Calculated properties

[GGA-PBEsol] IrCaO4 [C2/c, #15]: volume = 13.9 Å³/atom
[HSE] Al4InP4As [R3m, #160]: formation energy = -0.61 eV/atom
[SG4] Rh3Ge2 [P-3m1], neutral H interstitial, 30-atom cell, Ge-rich (remark: doubtful: it includes the strain energy of another functional's geometry): formation energy = 0.22 eV
[HSE12s] MoNb4Ge3 [C2/c, #15], neutral Ge antisite on the Mo site (Ge_Mo), 32-atom cell: density of states within about 0.4 eV of the Fermi level = 0.451 states/eV per atom